DFT results

Calculations on the 180° domain wall on (010) in polar orthorhombic (Pca21) HfO2 (with the tetragonal pattern kept and the polar layers in register, at -3% biaxial strain across the polar axis) with r2SCAN+rVV10 (remark: not checked against measurements) yield a σDW of 546.8 mJ/m², a barrier for rigid one-step wall motion, O staying in its cation tetrahedron of 35.9 mJ/m², a threshold field Eth for barrierless rigid DW displacement at 0 K, O ions remaining in their cation tetrahedra of 2.4 MV/cm, a ΔP across the wall (O staying in its cation tetrahedron) of 126.9 μC cm⁻² and an expansion normal to the domain wall of 10 pm.

Calculations on the 180° domain wall on the (10-10) plane in wurtzite GaN (m-plane IDB*, +2% basal-plane biaxial strain) with DFT (PBEsol) (remark: not checked against measurements) yield a σDW of 282.4 mJ/m², an activation energy per unit area for moving the entire domain wall one step of 455.3 mJ/m² and a polarization change across the domain wall of 253.0 μC cm⁻².

With LDA on r2SCAN+rVV10 geometries, we obtain for the 180° domain wall on the (11-20) plane in wurtzite BeO (armchair domain wall between opposite polarities, +4% biaxial strain transverse to the polar axis) (remark: not checked against measurements) a σDW of 233.8 mJ/m² and an activation energy per unit area for moving the entire domain wall one step of 246.4 mJ/m².

With LDA on r2SCAN+rVV10 geometries, we obtain for a 180° wall with an (110) wall plane in the polar o-phase (Pca2_1) of ZrO2 (with the tetragonal pattern kept and the polar layers in register) (remark: not checked against measurements) a σDW of 287.1 mJ/m² and a barrier for rigid one-step wall motion, O staying in its cation tetrahedron of 40.2 mJ/m².

Calculations on the 180° domain wall on (11-20) in wurtzite CuBr (the armchair inversion boundary) with r2SCAN meta-GGA (remark: not checked against measurements) yield a σDW of 2.7 mJ/m², an activation energy per unit area for moving the entire domain wall one step of 38.3 mJ/m² and a polarization change across the domain wall of 59.3 μC cm⁻².

With LDA on r2SCAN+rVV10 geometries, we obtain for the 180° domain wall on the (10-10) plane in wurtzite Al0.667Mg0.167Si0.167N (IDB* boundary (zigzag), random-alloy model with 216 sites, one configuration only) (remark: not checked against measurements) a σDW of 230 mJ/m² and an average activation energy per unit wall area for moving a flat domain wall by one step of 571 mJ/m².

With r2SCAN on r2SCAN+rVV10 geometries, we obtain for the 180° domain wall on the (10-10) plane in wurtzite Al0.750Yb0.250N (IDB* boundary (zigzag), random-alloy model with 216 sites, one configuration only) (remark: not checked against measurements) a σDW of 131 mJ/m² and an average activation energy per unit wall area for moving a flat domain wall by one step of 408 mJ/m².

Calculations on the 180° domain wall on the (11-20) plane in wurtzite ZnO (armchair domain wall between opposite polarities, +1% biaxial strain transverse to the polar axis) with LDA on r2SCAN+rVV10 geometries (remark: not checked against measurements) yield a σDW of 202.1 mJ/m² and an activation energy per unit area for moving the entire domain wall one step of 126.7 mJ/m².

Calculations on the 180° domain wall on (11-20) in R3c Li0.909Na0.091NbO3 (the Y wall, one random arrangement of 220 sites) with HSE06 on r2SCAN+rVV10 geometries (remark: not checked against measurements) yield a σDW of 180 mJ/m² and an average activation energy per unit wall area for moving a flat domain wall by one step of 27 mJ/m².

Calculations on the 180° domain wall on (10-10) in R3c LiTaO3 (X wall with the lattice strained +2% along both directions normal to the polar axis) with r2SCAN+rVV10 (remark: not checked against measurements; the cell's two walls differ) yield a σDW of 80.3 mJ/m², an activation energy per unit area for moving the entire domain wall one step of 9.5 mJ/m² and a critical electric field for barrier-free rigid-wall translation at 0 K of 1.4 MV/cm.

With HSE06 on r2SCAN+rVV10 geometries, we obtain for the 180° domain wall on the (31-40) plane in wurtzite InN (IDB*, kink density 1 per 3.5 cells, wall displacement via kink migration, εxx = εyy = -2% with z along the polar axis) (remark: not checked against measurements) a σDW of 249.9 mJ/m² and an activation energy per unit area for moving the entire domain wall one step of 126.4 mJ/m².

With HSE06 on r2SCAN+rVV10 geometries, we obtain for the 180° domain wall on (21-30) in wurtzite CdSe (an IDB* with a kink every 2½ cells, whose step moves those kinks, at +3% biaxial strain across the polar axis) (remark: not checked against measurements) a σDW of 76.1 mJ/m² and an activation energy per unit area for moving the entire domain wall one step of 47.7 mJ/m².

With HSE06 on r2SCAN+rVV10 geometries, we obtain for the 180° domain wall on the (21-30) plane in wurtzite Al0.667Ga0.333N (IDB* with kinks 2.5 u.c. apart, migration step = shift of the existing kinks, one random sample, N = 216 sites) (remark: not checked against measurements) a σDW of 324 mJ/m².

Calculations on the 180° domain wall on (10-10) in wurtzite ZnSe (the zigzag inversion boundary IDB*, at +3% biaxial strain across the polar axis) with r2SCAN+rVV10 (remark: not checked against measurements) yield a σDW of 114 mJ/m², an activation energy per unit area for moving the entire domain wall one step of 198.8 mJ/m², a critical electric field for barrier-free rigid-wall translation at 0 K of 23 MV/cm and a polarization change across the domain wall of 109.5 μC cm⁻².

With r2SCAN meta-GGA, we obtain for the 180° domain wall on (10-10) in wurtzite BN (the zigzag inversion boundary IDB*, at -4% biaxial strain across the polar axis) (remark: not checked against measurements) a σDW of 955.1 mJ/m² and a polarization change across the domain wall of 455.0 μC cm⁻².

Calculations on the 180° domain wall on the (10-10) plane in wurtzite Al0.500Mg0.250Si0.250N (IDB* boundary (zigzag), random-alloy model with 216 sites, one configuration only) with PBEsol on r2SCAN+rVV10 geometries (remark: not checked against measurements) yield a σDW of 220 mJ/m² and an average activation energy per unit wall area for moving a flat domain wall by one step of 464 mJ/m².

Calculations on a 180° wall with an (010) wall plane in the polar o-phase (Pca2_1) of Hf0.857La0.071Ta0.071O2 (phase flip of the tetragonal pattern, polar layers coincident across the wall, Pbca-like local stacking, a single random decoration of 168 lattice sites) with PBEsol on r2SCAN+rVV10 geometries (remark: not checked against measurements) yield a σDW of -44 mJ/m² and a mean barrier for the wall to move one step, held flat (with oxygen crossing the cation plane) of 278 mJ/m².

Calculations on the 180° domain wall on (10-10) in wurtzite CdS (the zigzag inversion boundary IDB*, at -3% biaxial strain across the polar axis) with r2SCAN+rVV10 (remark: not checked against measurements) yield a σDW of 147 mJ/m², an activation energy per unit area for moving the entire domain wall one step of 246.3 mJ/m², a critical electric field for barrier-free rigid-wall translation at 0 K of 24 MV/cm and a polarization change across the domain wall of 119.0 μC cm⁻².

With DFT (PBEsol), we obtain for the 180° domain wall on (11-20) in R3c LiNbO3 (Y-oriented 180° wall, strained biaxially by +2% normal to the polar axis) (remark: not checked against measurements) a σDW of 132.6 mJ/m², an activation energy per unit area for moving the entire domain wall one step of 32.4 mJ/m² and a polarization change across the domain wall of 153.6 μC cm⁻².

With LDA on r2SCAN+rVV10 geometries, we obtain for the 180° domain wall on the (21-30) plane in wurtzite Al0.917Ga0.083N (IDB* with kinks 2.5 u.c. apart, migration step = shift of the existing kinks, one random sample, N = 216 sites) (remark: not checked against measurements) a σDW of 319 mJ/m².

Calculations on the 180° domain wall on the (10-10) plane in wurtzite SiC (zigzag inversion domain wall, IDB* model) with LDA on r2SCAN+rVV10 geometries (remark: not checked against measurements) yield a σDW of 495.4 mJ/m² and an activation energy per unit area for moving the entire domain wall one step of 957.5 mJ/m².

Calculations on the 180° domain wall on the (10-10) plane in wurtzite Al0.750Ga0.250N (IDB* boundary (zigzag), random-alloy model with 216 sites, one configuration only) with LDA on r2SCAN+rVV10 geometries (remark: not checked against measurements) yield a σDW of 289 mJ/m² and an average activation energy per unit wall area for moving a flat domain wall by one step of 547 mJ/m².

Calculations on the 180° domain wall on (11-20) in wurtzite Al0.583Sc0.417N (the armchair inversion boundary, one random arrangement of 240 sites) with HSE06 on r2SCAN+rVV10 geometries (remark: not checked against measurements) yield a σDW of 172 mJ/m² and an average activation energy per unit wall area for moving a flat domain wall by one step of 136 mJ/m².

Calculations on the 180° domain wall on (100) in tetragonal KNbO3 (at -3% biaxial strain across the polar axis) with r2SCAN+rVV10 (remark: not checked against measurements) yield a σDW of 42.2 mJ/m², a polarization change across the domain wall of 123.7 μC cm⁻², an expansion normal to the domain wall of 3 pm and a largest Bloch-like polar displacement in the wall of 0.000 Å.

With r2SCAN on r2SCAN+rVV10 geometries, we obtain for the 180° domain wall on the (21-30) plane in wurtzite Zn0.583Mg0.417O (IDB* with kinks 2.5 u.c. apart, migration step = shift of the existing kinks, one random sample, N = 216 sites) (remark: not checked against measurements) a σDW of 168 mJ/m².

Calculations on the 180° domain wall on the (10-10) plane in wurtzite Al0.574Sc0.213Y0.213N (IDB* boundary (zigzag), random-alloy model with 216 sites, one configuration only) with LDA on r2SCAN+rVV10 geometries (remark: not checked against measurements) yield a σDW of 173 mJ/m² and an average activation energy per unit wall area for moving a flat domain wall by one step of 222 mJ/m².

Calculations on the 180° domain wall on the (10-10) plane in wurtzite Al0.667Sc0.333N (IDB* boundary (zigzag), random-alloy model with 216 sites, one configuration only) with r2SCAN on r2SCAN+rVV10 geometries (remark: not checked against measurements) yield a σDW of 163 mJ/m² and an average activation energy per unit wall area for moving a flat domain wall by one step of 344 mJ/m².

Calculations on the 180° domain wall on (21-30) in wurtzite Al0.704Sc0.296N (an IDB* with a kink every 2½ cells, whose step moves those kinks, one random arrangement of 216 sites) with r2SCAN+rVV10 (remark: not checked against measurements) yield a σDW of 232 mJ/m².

With r2SCAN+rVV10, we obtain for the 180° domain wall on the (11-20) plane in wurtzite AlN (armchair domain wall between opposite polarities, -2% biaxial strain transverse to the polar axis) (remark: not checked against measurements) a σDW of 330.1 mJ/m², an activation energy per unit area for moving the entire domain wall one step of 374.8 mJ/m², a critical electric field for barrier-free rigid-wall translation at 0 K of 31 MV/cm and a polarization change across the domain wall of 289.3 μC cm⁻².

With r2SCAN+rVV10, we obtain for the 180° domain wall on the (31-40) plane in wurtzite ZnS (IDB*, kink density 1 per 3.5 cells, wall displacement via kink migration, εxx = εyy = -4% with z along the polar axis) (remark: not checked against measurements) a σDW of 256.9 mJ/m², an activation energy per unit area for moving the entire domain wall one step of 88.8 mJ/m², a critical electric field for barrier-free rigid-wall translation at 0 K of 28 MV/cm and a polarization change across the domain wall of 144.7 μC cm⁻².

Calculations on the 180° domain wall on the (10-10) plane in wurtzite Al0.833Mg0.083Ti0.083N (IDB* boundary (zigzag), random-alloy model with 216 sites, one configuration only) with HSE06 on r2SCAN+rVV10 geometries (remark: not checked against measurements) yield a σDW of 218 mJ/m².

With LDA on r2SCAN+rVV10 geometries, we obtain for the 180° domain wall on the (10-10) plane in wurtzite Al0.500Sc0.250Y0.250N (IDB* boundary (zigzag), random-alloy model with 216 sites, one configuration only) (remark: not checked against measurements) a σDW of 148 mJ/m² and an average activation energy per unit wall area for moving a flat domain wall by one step of 212 mJ/m².